First-principles data

Q: What does HSE06 give for a V_N center in beta-trisilicon tetranitride (charge -2, spin 1/2, on the N site with 3 Si at a mean 1.74 Å, about Cs symmetry, nucleus: N with 3 Si at 1.70 to 1.83 Å, 1.83 Å from the atom with the most spin)?
A: The ¹⁴N HFC principal value A_ii (lowest in magnitude) is 41.2 MHz, the ¹⁴N principal hyperfine coupling constant (middle by magnitude) is 41.5 MHz, the largest-magnitude principal value of the ¹⁴N hyperfine tensor is 48.3 MHz and the core contribution to A_iso(¹⁴N) is -1.41 MHz.

Q: What does HSE06 give for the V_Al–V_N pair in w-aluminium nitride (charge +1, spin 1/2, about C1 symmetry, nucleus: N with 3 Al at 1.79 to 1.82 Å, 3.4 Å from the atom with the most spin)?
A: The ¹⁴N HFC principal value A_ii (lowest in magnitude) is 1.76 MHz, the ¹⁴N principal hyperfine coupling constant (middle by magnitude) is 1.82 MHz, the largest-magnitude principal value of the ¹⁴N hyperfine tensor is 9.46 MHz and the core contribution to A_iso(¹⁴N) is -2.47 MHz.

Q: What does HSE06 give for the Al_Ga–V_Ga pair in hexagonal gallium mononitride (charge 0, spin 3/2, about Cs symmetry, nucleus: N with 1 Al at 1.87 Å and 2 Ga at 1.92 Å, 3.51 Å from the atom with the most spin)?
A: The ¹⁴N HFC principal value A_ii (lowest in magnitude) is 2.04 MHz, the ¹⁴N principal hyperfine coupling constant (middle by magnitude) is 2.15 MHz, the largest-magnitude principal value of the ¹⁴N hyperfine tensor is 30.2 MHz and the core contribution to A_iso(¹⁴N) is -9.65 MHz.

Q: What does HSE06 give for the V_O–V_Si pair in disilicon dinitride oxide (Cmc2₁, orthorhombic) (charge 0, spin 1, about C1 symmetry, nucleus: N with 2 Si at 1.65 to 1.66 Å, 3.04 Å from the atom with the most spin) (remark: the ground state is unsure)?
A: The ¹⁴N HFC principal value A_ii (lowest in magnitude) is 22.4 MHz, the ¹⁴N principal hyperfine coupling constant (middle by magnitude) is 22.5 MHz, the largest-magnitude principal value of the ¹⁴N hyperfine tensor is 36.9 MHz and the core contribution to A_iso(¹⁴N) is -4.52 MHz.